Computed values

- SnGeTe2Se2, sheet: DFT-PBE ΔE_f -0.06 eV/atom
- Mg2CaSrO8 (space group P-1, no. 2): DFT-r2SCAN ΔE_f -1.94 eV/atom
- MoAsF (space group R3m, no. 160), 2D slab, 1 monolayer: PBE+D3(BJ) ΔE_f -0.74 eV/atom
- YSc5N6 (space group C2/m): DFT-PBEsol (remark: doubtful: it includes the strain energy of another functional's geometry) ΔE_f -2.02 eV/atom
- 4H-SnS2 (space group P63mc): PBE+D3(BJ) ΔE_f -0.54 eV/atom [experiment: SnS2 (P-3m1): formation enthalpy = -40 kcal/mol, or -0.578 eV/atom (298 K)]
- SnGeSe4 (space group P2/m, no. 10): PBE+D3(BJ) ΔE_f -0.24 eV/atom
- Zn3CdS2Te2 (space group Cmm2, no. 35): DFT-PBE ΔE_f -0.56 eV/atom
- SnZrHf2S8 (space group C2/m, no. 12): PET-MAD-S 1.6 (machine-learned potential) ΔE_f -1.48 eV/atom
- TlLi3Te3 (space group Pm-3m, no. 221): PET-MAD-S 1.6 (machine-learned potential) ΔE_f -0.63 eV/atom
- cuprite-type Ag2O (space group Pn-3m): DFT-PBE (remark: doubtful: it includes the strain energy of another functional's geometry) ΔE_f -0.06 eV/atom [experiment: formation enthalpy = -31.05 kJ/mol (298.15 K)]
- InAl2As2Sb (space group P3m1): DFT (LDA) ΔE_f -0.26 eV/atom
- Y2ScAl3N6 (space group C2/m): DFT (LDA) ΔE_f -1.66 eV/atom